Computed values

Within MACE-MPA-0 (machine-learned potential), Ba2RuSnO6 (space group P4/mmm) (+1% (001) biaxial strain, out-of-plane dimension fixed) is found to have a strain energy of 2.804 meV/atom and an avg. in-plane stress (+ = tension) of 3.084 GPa. Within PET-OMAD-S (machine-learned potential), Ge3Si (space group P3m1) (+2.4% axial strain in the [1-100] direction) is found to have a strain energy of 4.488 meV/atom and a uniaxial stress σ (positive in tension) of 2.685 GPa. Within SevenNet-l3i5 (machine-learned potential), Mn3Ga (space group Pm) ((001) plane strained biaxially by -0.75%) (remark: doubtful) is found to have a strain energy of 1.139 meV/atom and an avg. in-plane stress (+ = tension) of -2.068 GPa. LaCu2Sn2 (space group P4/nmm) (+4.5% axial strain in the [001] direction) was studied in PBE, where its strain energy equals 9.540 meV/atom and its uniaxial stress σ (positive in tension) equals 3.166 GPa.